clean Cu(111), reaction Ru(tmm)(CO)3 → Ru(tmm)(CO)2* + CO* (Ru(tmm)(CO)3 = tricarbonyl(trimethylenemethane)ruthenium) at a full inhibitor layer of diethyl sulfide (bound by Et2S → C4H9S* + ½ H2; 2.7 per nm²), less one molecule per cell,, 1.48 nm² cell / r2SCAN+rVV10 (remark: not checked against measurements; the inhibitors move aside, over an unknown barrier) / transition-state energy (relative to the separated reactants): -0.56 eV / activation barrier (from the adsorbed state): 0.32 eV / shift of the transition-state energy by the inhibitor (inhibited less uninhibited surface, each at its best site): 0.20 eV / reaction energy (from the separated reactants to the adsorbed products): -1.10 eV
clean W(110), reaction Hf(NMe2)4 → C8H23HfN4* + H* (by C-H scission; Hf(NMe2)4 = tetrakis(dimethylamido)hafnium) at a full inhibitor layer of 2,2,6,6-tetramethyl-3,5-heptanedione (enol) (bound by Hthd → C11H19O2* + ½ H2; 1.3 per nm²), less one molecule per cell,, 1.48 nm² cell / optB88-vdW//r2SCAN+rVV10 (remark: not checked against measurements) / transition-state energy (relative to the separated reactants): -2.35 eV / activation barrier (from the adsorbed state): 0.44 eV / shift of the transition-state energy by the inhibitor (inhibited less uninhibited surface, each at its best site): 0.57 eV / reaction energy (from the separated reactants to the adsorbed products): -3.29 eV
amorphous HfO2 with 6.7 OH/nm², reaction O-H* + Hf(MeCp)2Me(OMe) → O-Hf(MeCp)2(OMe)* + CH4 (Hf(MeCp)2Me(OMe) = methoxo(methyl)bis(methylcyclopentadienyl)hafnium) at a full inhibitor layer of acetic acid (bound by AcOH + OH* → C2H3O2* + H2O; 6.7 per nm²), less one molecule per cell,, 1.19 nm² cell / r2SCAN+rVV10 (remark: not checked against measurements; a lower path may exist; a spectator ligand has slipped on or left its metal; a surface atom is drawn up, over an unknown barrier; an unconfirmed saddle; one patch of a glass that a learned potential made) / transition-state energy (relative to the separated reactants): 0.99 eV / activation barrier (from the adsorbed state): 1.74 eV / shift of the transition-state energy by the inhibitor (inhibited less uninhibited surface, each at its best site): 1.61 eV
clean TiN(100), reaction [C4H7O]* + Mo(PhEt)2 → [C4H7O]Mo(PhEt)* + PhEt (Mo(PhEt)2 = bis(ethylbenzene)molybdenum) at a full inhibitor layer of butanal (bound by butanal → C4H7O* + ½ H2; 5.6 per nm²), less one molecule per cell,, 1.78 nm² cell / rev-vdW-DF2//r2SCAN+rVV10 (remark: not checked against measurements; from a constrained structure, not a true saddle; the true top may be higher) / transition-state energy (relative to the separated reactants): 0.80 eV / activation barrier (from the adsorbed state): 1.57 eV
clean (001) surface of C54-TiSi2, reaction Hf(NMe2)4 → Hf(NMe2)3* + NMe2* (Hf(NMe2)4 = tetrakis(dimethylamido)hafnium) at a full inhibitor layer of aniline (bound by aniline → C6H6N* + H*; 4.5 per nm²), 1.57 nm² cell / optB88-vdW//r2SCAN+rVV10 (remark: not checked against measurements; from a constrained structure, not a true saddle; other bonds change too; the slab has a lower form) / transition-state energy (relative to the separated reactants): 3.92 eV / activation barrier (from the adsorbed state): 4.75 eV / shift of the transition-state energy by the inhibitor (inhibited less uninhibited surface, each at its best site): 6.62 eV
dried a-SiO2 substrate with strained Si exposed at the surface and free OH at 1.4 groups/nm², reaction MoO2Cl2 → MoO2Cl2* (in which the surface's O-Si bond parts) at a full inhibitor layer of aniline (bound by aniline → C6H6N* + H*; 1.4 per nm²), less one molecule per cell,, 1.45 nm² cell / rev-vdW-DF2//r2SCAN+rVV10 (remark: not checked against measurements; an unconfirmed saddle; one patch of a glass that a learned potential made; the slab has a lower form) / transition-state energy (relative to the separated reactants): -0.39 eV / activation barrier (from the adsorbed state): 0.33 eV
amorphous Si3N4 with 4.3 NH2 and 4.3 NH per nm², reaction MoO2Br2 → MoO2Br2* (in which the surface's Si-N bond parts) at a full inhibitor layer of acetic acid (bound by AcOH + NH2* → C2H3O2* + NH3; 4.3 per nm²), 1.16 nm² cell / rev-vdW-DF2//r2SCAN+rVV10 (remark: not checked against measurements; its edge-sharing tetrahedra may be unusually reactive; one patch of a glass that a learned potential made; the slab has a lower form) / transition-state energy (relative to the separated reactants): 0.14 eV / activation barrier (from the adsorbed state): 0.88 eV / shift of the transition-state energy by the inhibitor (inhibited less uninhibited surface, each at its best site): 0.30 eV / reaction energy (from the separated reactants to the adsorbed products): -0.78 eV
clean Ru(0001), reaction Hf(NMe2)4 → C8H23HfN4* + H* (by C-H scission; Hf(NMe2)4 = tetrakis(dimethylamido)hafnium) at a full inhibitor layer of iodoethane (bound by EtI → C2H4* + I* + ½ H2; 2.5 per nm²), less one molecule per cell,, 1.57 nm² cell / optB88-vdW//r2SCAN+rVV10 (remark: not checked against measurements; the inhibitors move aside, over an unknown barrier) / transition-state energy (relative to the separated reactants): -0.57 eV / activation barrier (from the adsorbed state): 0.25 eV / shift of the transition-state energy by the inhibitor (inhibited less uninhibited surface, each at its best site): 2.16 eV
amorphous Al2O3 with 7.2 OH/nm², reaction MoCl5 → MoCl4* + Cl* at a full inhibitor layer of benzotriazole (bound by benzotriazole + OH* → C6H4N3* + H2O; 3.6 per nm²), 1.11 nm² cell / r2SCAN+rVV10 (remark: not checked against measurements; a structure isn't fully relaxed; one patch of a glass that a learned potential made; the slab has a lower form; the top may be a constrained point on the way into the layer) / transition-state energy (relative to the separated reactants): 2.91 eV / shift of the transition-state energy by the inhibitor (inhibited less uninhibited surface, each at its best site): 4.67 eV
SiN:H (Si-rich, amorphous, H content 13 at.%, model Si52N56H16), reaction Si-N + NH3 → Si-NH2 + H-N of one molecule with one Si-N bond, at one 1.83 Å bond picked for a low product, with the attacked Si bonded to 3 N and 1 Si, and the leaving N to 3 Si at angles of 114° and 125° to the bond / r2SCAN on r2SCAN+rVV10 geometries (remark: barely checked against measurements; the glass is a bond-switching model; probably about 0.2 eV too low, to judge by coupled cluster on molecules) / transition-state energy (relative to the free gas and the empty glass): 0.94 eV / activation barrier (from the molecule's lowest state beside the bond): 1.20 eV
clean Mo(110), reaction [C4H9S]* + TaCl5 → Cl* + [C4H9S]TaCl4* at a full inhibitor layer of butanethiol (bound by BuSH → C4H9S* + ½ H2; 5.9 per nm²), less one molecule per cell,, 1.54 nm² cell / optB88-vdW//r2SCAN+rVV10 (remark: not checked against measurements; the top may be a constrained point on the way into the layer) / transition-state energy (relative to the separated reactants): 0.58 eV
wurtzite CoO(0001) with 5.7 bridging OH per nm² (a model of cobalt's native oxide), reaction [C5H7O2]* + Ru(tmm)(CO)3 → [C5H7O2]Ru(tmm)(CO)2* + CO (Ru(tmm)(CO)3 = tricarbonyl(trimethylenemethane)ruthenium) at a full inhibitor layer of acetylacetone (enol) (bound by Hacac + OH* → C5H7O2* + H2O; 2.8 per nm²), less one molecule per cell,, 1.40 nm² cell / HSE06-D3(BJ)//r2SCAN+rVV10 (remark: not checked against measurements; a higher saddle may lie on the way) / transition-state energy (relative to the separated reactants): 2.06 eV / activation barrier (from the adsorbed state): 2.72 eV